{"compound": "the reaction CH3CH2OH* → CH3CHOH* + H* on Ru(0001) precovered with 1.3 cod per nm²", "system": "1.59 nm² cell, cod: 1,5-cyclooctadiene", "method": "optB88-vdW//rev-vdW-DF2", "remark": "the same calculation in rev-vdW-DF2 missed its lab check on clean surfaces' barriers; any barrier to entering the layer is left out", "transition-state energy referenced to the vapor-phase reactant [eV]": 0.20}
{"compound": "reaction SiH3CH3* → CH3* + SiH3* on Si-terminated Mo3Si(110) precovered with 7.4 CH3 per nm²", "system": "cell cross-section 1.35 nm^2", "method": "r2SCAN+rVV10//rev-vdW-DF2", "remark": "the same calculation in rev-vdW-DF2 missed its lab check on clean surfaces' barriers; the layer has a lower arrangement that the search missed; the layer rearranges into a higher form than its reference, and a lower one may exist", "transition-state energy referenced to the vapor-phase reactant [eV]": 0.44, "coverage-induced shift of the transition-state energy from its clean-surface value, both relative to the gas phase [eV]": 1.10}